Simulation summary

DFT-r2SCAN predicts that Sc$_3$As$_2$Se (P6$_3$/mmc, no. 194) has a volume of 20.7 Å³ per atom.